Simulation summary

* Al<sub>2</sub>TeSe in No. 156: GW (G0W0@PBE) computed lowest direct band-gap energy E<sub>dir</sub> 2.330 eV
* La<sub>2</sub>FeGaO<sub>6</sub> in No. 148: GGA-PBEsol magnetic moment per atom 0.50 μB per atom
* BiSbGa<sub>2</sub>Te<sub>6</sub> in No. 6, -0.75% axial strain in the [010] direction: PBE+D3(BJ) lattice parameter along the a axis 7.277 angstrom, b-axis length 4.083 angstrom, cell length c 10.04 angstrom, mass density 7.069 g/cc, avg. NN distance r<sub>NN</sub> 2.881 angstrom, smallest first-neighbour distance of tellurium 2.779 angstrom
* B2 MgAu in Pm-3m: r²SCAN (remark: without LO-TO splitting) highest Γ-point phonon frequency 200 cm-1
* InB<sub>2</sub>N<sub>2</sub>P in No. 156: GGA-PBE (remark: doubtful: it includes the strain energy of another functional's geometry) formation enthalpy 0.09 eV atom⁻¹
* 4H-ZnSe in No. 186: HSE06@PBE computed band gap 2.13 eV; vs experiment: ZnSe (cubic (Td)): band gap 2.82 eV (single crystal, direct)
* PbCd<sub>5</sub>S<sub>3</sub>Se<sub>3</sub> in No. 8, sheared by +0.75% between the [100] and [010] axes: SevenNet-0+D3(BJ) (machine-learned potential) energy difference ΔE with respect to the unstrained lattice 0.018 meV per atom, shear stress 0.031 GPa
* In<sub>5</sub>PAs<sub>2</sub>Sb<sub>2</sub> in No. 8, -3.6% biaxial strain parallel to (010), zero out-of-plane strain: GGA-PBEsol (remark: doubtful) energy difference ΔE with respect to the unstrained lattice 31.96 meV per atom